| Crystal | Case | Theory | Remark | Result |
|---|---|---|---|---|
| pristine TiN(100) | MoO2Cl2 adsorbed on a full inhibitor layer of hexafluoroacetylacetone (enol) (bound by Hhfac → C5HO2F6* + ½ H2; 2.8 per nm²), supercell area of 1.78 nm² | r2SCAN+rVV10 | its electronic state is in doubt | minimum interatomic distance between O of the adsorbed molecule and H of the inhibitor layer 2.19 Å; Δz of the precursor's Mo from the undisturbed layer's top heavy atom, positive above it 1.3 Å; net charge of the adsorbed molecule by Bader charge analysis -0.07 e |
| bare Ru(0001) | tricarbonyl(2,3-dimethylbutadiene)ruthenium adsorbed on a full inhibitor layer of ethanol (bound by EtOH → C2H5O* + ½ H2; 5.7 per nm²), 1.57 nm² cell | r2SCAN+rVV10 | - | minimum interatomic distance between O of the adsorbed molecule and H of the inhibitor layer 2.60 Å; Δz of the precursor's Ru from the undisturbed layer's top heavy atom, positive above it 2.7 Å; net charge of the adsorbed molecule by Bader charge analysis -0.02 e |